Simulation summary

| Crystal | System | Method | Remark | Net Co growth per cycle (400 °C) [atoms/nm²] | Net Si growth per cycle (400 °C) [atoms/nm²] |
|---|---|---|---|---|---|
| thermal ALD of CoSi2 on Co/Si-terminated CoSi2(110) using CoCl2 and then SiH3N(CH3)2 | doses: 10 Pa for 2 s then 100 Pa for 10 s, with 5 s purges | a mean-field microkinetic model on RPBE//rev-vdW-DF2 (worse than guessing on published processes) | this model missed its lab check; growth may be false or begin too cold, as the functionals may put it too far downhill; growth from the precursor alone may be false; some by-products' volatility is assumed; saturation is unsure, as dense layers rebuild the surface; self-limited growth, off the film's composition; the amount may depend on the film's assumed reach | 2.5 | 0.52 |